{"formula": "Si-I", "case": "substitutional gold neighboring substitutional sulfur, charge +1, spin 1, about C3v symmetry, nucleus: Au with 3 Si at 2.40 Å and 1 S at 2.71 Å, part of the defect and with the most spin", "xc": "r2SCAN on HSE06 geometries", "remark": "transition-metal guests' couplings missed their lab check; the ground state is unsure; the orbital term is left out, and may be large", "A_iso(¹⁹⁷Au) [MHz]": -57.4, "gold-197 anisotropic hf parameter b (A∥ = a + 2b) [MHz]": -10.5}